Formula & System & Method & Remark & Net Ru growth per cycle (300 °C) [atoms/nm²] & Net Ru growth per cycle (400 °C) [atoms/nm²] \\
\hline
three-step thermal ALD cycle Ru(chd)(CO)$_3$ → O$_2$ → H$_2$ depositing Ru on Ru(10$\bar{1}$1) & doses: 10 Pa for 2 s then 100 Pa for 10 s then 100 Pa for 10 s, with 5 s purges, chd: 1,3-cyclohexadiene & a mean-field microkinetic model on r2SCAN+rVV10//rev-vdW-DF2 (worse than guessing on published processes) & this model missed its lab check; the precursor already loosens a ligand as it lands; the model has no sink for the precursor's carbon, so any that stays limits growth; saturation is unsure, as dense layers rebuild the surface; unlimited, CVD-like growth from an endless supply of gas, with solid C favoured & 33000 & 120000 \\